Computed values

* N_Ge–H complex near the Ge(001)/GeO2 interface, at a depth of 4.0 Å in the Ge from interface 1: DFT (r2SCAN) (remark: one site in one model; shallow levels aren't counted) thermodynamically stable charge state across the entire band gap of Ge 0.00 e